1. fluorinated monoclinic HfO2(001), with 7.6 bridging F per nm², then modified (added HF: 0.9 per nm²), recoil ejection of H from the surface, kick along the outward normal to the H atom, which has 1 H-O bond to the surface and lies 0.04 Å below the highest atom, 1.06 nm² cell at 0 K: r2SCAN molecular dynamics (remark: not checked against measurements) threshold recoil energy 5.53 eV, ratio of the threshold recoil energy to the frozen-atom removal energy 1.02